DFT results

crystal	space group	case	method	remark	result
Sc6MgIn	P4/mmm	(100) surface, ending in 4 Sc over Sc2MgIn and, on the other side, ending in Sc2MgIn over 4 Sc	r2SCAN	-	surface energy γ̄ (mean of top and bottom surfaces) 1.15 J m-2; mean tensile surface stress averaged over in-plane directions 1.0 N/m
AlGaSb$_{2}$	I$\bar{4}$2d	excess electron self-trapped as a small polaron	r2SCAN+rVV10	no self-trapped carrier was found	E$_{ST}$ 0.00 eV
MgMoO$_{4}$·H$_{2}$O	P$\bar{1}$	Li$_{Mg}$ defect	r2SCAN with HSE06 band edges	-	zero-phonon transition energy for electron capture by the q = 0 defect 3.72 eV; Franck–Condon relaxation energy on electron trapping by the 0 charge state 2.30 eV; mean phonon energy ħω for electron capture at q = 0 100 meV; lower bound on the Huang–Rhys factor S for electron capture in charge state 0 22.9; classical barrier for nonradiative electron capture in the 0 charge state 0.22 eV; photoluminescence peak energy for radiative recombination of a conduction-band electron with the defect in charge state 0 1.42 eV
Y1.5Gd0.5O3	Ia-3	random alloy	HSE06	-	theoretical band gap 5.5 eV
steedeite (BH$_{2}$Mn$_{2}$NaO$_{11}$Si$_{3}$)	-	(001) surface, terminated by H (out of NaH), with O, B, O, HO, O, O, Na (out of NaH), Si, Si and O beneath, from the bulk band edges	HSE06	-	conduction band minimum below the vacuum level 2.6 eV
Sc5As2Se	Pnma	(100) surface, ending in half a plane of Sc over Se, 2 Sc, 2 As, Sc, Sc, Sc, Sc, 2 As, 2 Sc, Se, 2 Sc and Se	r2SCAN	-	workfunction 3.3 eV
Pd$_{3}$Rb$_{2}$Se$_{4}$	Fddd	Rb$_{Pd}$ defect, 8a (0.12, 0.12, 0.12)	r2SCAN+rVV10 with HSE06 band edges	-	(-/0) CTL above the VBM 0.67 eV; (-/0) CTL below the CBM 0.96 eV
Hf3SnO8	P2	N on O's site, site 2e at 0.23 0.92 0.33, in the growth that favours it most	r2SCAN with HSE06 band edges	-	formation energy E$_{f}$ of the defect with charge +1 for a Fermi level at the top of the valence band 1.71 eV; formation energy E$_{f}$ of the defect with charge 0 for a Fermi level at the top of the valence band 3.04 eV; formation energy E$_{f}$ of the defect with charge -1 for a Fermi level at the top of the valence band 5.54 eV
TlSbP2Se6	P21	Cl on Se's site, site 2a at 0.09 0.7 0.23	HSE06	-	(-/+) CTL above the VBM 1.23 eV; (-/+) CTL below the CBM 0.84 eV
monoclinic HfO2	P21/c	Sc on Hf's site next to Si on Hf's site	r2SCAN	-	(-/0) CTL above the VBM 0.41 eV; (2-/-) CTL above the VBM 4.00 eV
cubic BAs	F-43m	Be on B's site next to Si on As's site	HSE06	-	(-/0) CTL above the VBM 0.28 eV; (-/0) CTL below the CBM 1.55 eV; (2-/-) CTL above the VBM 1.00 eV; (2-/-) CTL below the CBM 0.83 eV
(110)-oriented Bi$_{2}$Pd$_{3}$S$_{2}$ surface	I2$_{1}$3	S-terminated, with Pd beneath	r2SCAN	-	workfunction 4.5 eV
rutile germanium oxide	P4$_{2}$/mnm	V$_{O}$ defect	PBE0	-	(0/2+) CTL above the VBM 3.02 eV
(011)-oriented Al$_{3}$GaN$_{4}$ surface	Pm	Al$_{2}$N$_{2}$-terminated, with GaAlN$_{2}$ beneath, from the bulk band edges	r2SCAN	-	conduction band minimum below the vacuum level 2.0 eV
Ga$_{2}$GeN$_{4}$Zn	I$\bar{4}$2m	Tm$_{Zn}$ defect	r2SCAN with HSE06 band edges	4f levels left out	(0/+) CTL above the VBM 2.96 eV; (0/+) CTL below the CBM 0.03 eV
AgMg2InSe4	Cm	Zn on In's site, in the growth that favours it most	r2SCAN+rVV10 with HSE06 band edges	further charges may be stable	formation energy E$_{f}$ of the defect with charge 0 for a Fermi level at the top of the valence band 0.55 eV; formation energy E$_{f}$ of the defect with charge -1 for a Fermi level at the top of the valence band 0.97 eV